{"formula": "NiCN2", "sg": "P63/mmc", "xc": "PBE", "shear modulus [GPa]": 50, "elastic modulus [GPa]": 132}
{"formula": "Na2Nb3B10", "sg": "R-3m", "xc": "PBE", "shear modulus [GPa]": 114, "elastic modulus [GPa]": 274}